{"compound": "amorphous In2O3 (a-In2O3)", "system": "In atom (bonded to 5 O at 2.12 to 2.23 Å), defect-free, quenched sample 2", "method": "r²SCAN with semicore states", "remark": "such values missed their lab check, which had only other elements; a learned potential made the glass; the sign means little, as η is near 1", "¹¹⁵In nuclear quadrupole coupling constant (C_Q) [MHz]": 154}